formula, space group, case, functional, "shortest Er–O separation, defect charge +1 [Å]", "Δr(Er) from the lattice site, q = +1 [Å]", "shortest Er–O separation, defect charge -1 [Å]", "Δr(Er) from the lattice site, q = -1 [Å]"
cubic SrTiO3, Pm-3m, Er on Ti's site, DFT-r2SCAN, 2.10, 0.12, 2.11, 0.00